Simulation summary

[transition-state theory on r²SCAN+rVV10 with PBEsol's prefactor] lone rhodium adatom at a B step on Rh(111) whose edge has tungsten in every second site (remark: this method missed its lab check on barriers; the slab's magnetism may be an artefact; the added element's arrangement is assumed): hop-over (roll-over) step-descent rate per path at 25 °C = 1.8e+07 s⁻¹, hop-over (roll-over) step-descent rate per path at 100 °C = 1.8e+08 s⁻¹, hop-over (roll-over) step-descent rate per path at 250 °C = 2.6e+09 s⁻¹, hop-over (roll-over) step-descent rate per path at 400 °C = 1.1e+10 s⁻¹
[transition-state theory on RPBE with PBEsol's prefactor] isolated Ru adatom at the B-type step of Ru(0001), triangular microfacet, with every third step-edge site occupied by Zn (remark: the same calculation in r2SCAN+rVV10 missed its lab check on barriers; functionals disagree on its spin; the added element's arrangement is assumed): hop-over (roll-over) step-descent rate per path at 25 °C = 15 s⁻¹, hop-over (roll-over) step-descent rate per path at 100 °C = 2800 s⁻¹, hop-over (roll-over) step-descent rate per path at 250 °C = 1.1e+06 s⁻¹, hop-over (roll-over) step-descent rate per path at 400 °C = 2.9e+07 s⁻¹
[transition-state theory on PBEsol] Ir/Ir(111), single adatom at an A-type step with alternating Ir and Ni edge atoms (remark: the same calculation in r2SCAN+rVV10 missed its lab check on barriers; the adatom is metastable, as it's lower once it enters or rearranges the surface; the added element's arrangement is assumed): hop-over (roll-over) step-descent rate per path at 25 °C = 0.0025 s⁻¹, hop-over (roll-over) step-descent rate per path at 100 °C = 2.4 s⁻¹, hop-over (roll-over) step-descent rate per path at 250 °C = 5900 s⁻¹, hop-over (roll-over) step-descent rate per path at 400 °C = 460000 s⁻¹
[transition-state theory on PBEsol] Cu/Cu(111), single adatom at an A-type step with alternating Cu and Ru edge atoms (remark: the same calculation in r2SCAN+rVV10 missed its lab check on barriers; the added element's arrangement is assumed): hop-over (roll-over) step-descent rate per path at 25 °C = 360000 s⁻¹, hop-over (roll-over) step-descent rate per path at 100 °C = 8.3e+06 s⁻¹, hop-over (roll-over) step-descent rate per path at 250 °C = 2.9e+08 s⁻¹, hop-over (roll-over) step-descent rate per path at 400 °C = 2.1e+09 s⁻¹
[transition-state theory on PBEsol] Pt monomer at a B step, the kind with triangular microfacets, on Pt(111) (remark: the same calculation in r2SCAN+rVV10 missed its lab check on barriers): hop-over (roll-over) step-descent rate per path at 25 °C = 1.8 s⁻¹, hop-over (roll-over) step-descent rate per path at 100 °C = 470 s⁻¹, hop-over (roll-over) step-descent rate per path at 250 °C = 270000 s⁻¹, hop-over (roll-over) step-descent rate per path at 400 °C = 9.1e+06 s⁻¹
[transition-state theory on PBEsol with r²SCAN+rVV10's prefactor] Al/Al(111), single adatom at an A-type step with alternating Al and Ge edge atoms (remark: the same calculation in r2SCAN+rVV10 missed its lab check on barriers; the adatom is metastable, as it's lower once it enters or rearranges the surface; the added element's arrangement is assumed): hop-over (roll-over) step-descent rate per path at 25 °C = 660000 s⁻¹, hop-over (roll-over) step-descent rate per path at 100 °C = 1.4e+07 s⁻¹, hop-over (roll-over) step-descent rate per path at 250 °C = 4.7e+08 s⁻¹, hop-over (roll-over) step-descent rate per path at 400 °C = 3.3e+09 s⁻¹